half-Heusler CoZrAs
functional: PBEsol
volume: 16.0 Å³/atom

AuCu3-type Pd3Mg
functional: LDA+SOC
formation energy: -0.47 eV/atom

half-Heusler PtScSb
functional: GW (G₀W₀@PBEsol)
calculated smallest direct gap: 0.915 eV

wurtzite aluminium nitride, +4.5% (0001) biaxial strain
functional: PET-OMAD-S (machine-learned potential)
energy relative to the unstrained cell: 51.10 meV/atom
mean in-plane stress, positive in tension: 15.88 GPa

InGa2PAs2 (I-4m2)
functional: PET-OMat-S (machine-learned potential)
elastic constant C44: 43.47 GPa
Poisson's ratio (Hill average): 0.262
Vickers hardness (empirical estimate): 5.086 GPa
longitudinal speed of sound in a polycrystal: 4.620 km/s
transverse speed of sound in a polycrystal: 2.623 km/s
elastic Debye temperature: 298.6 K

zinc-blende indium monophosphide (No. 216), +2% strain along [111], no Poisson relaxation
functional: LDA
energy relative to the unstrained cell: 4.043 meV/atom
uniaxial stress, positive in tension: 2.547 GPa

InVNAs (R3m)
functional: PET-OMat-S (machine-learned potential)
elastic constant C44: 1.05 GPa
Poisson's ratio (Hill average): 0.400

trigonal ordered Hg0.5Zn0.5Te (No. 156)
functional: PBE
formation energy: -0.28 eV/atom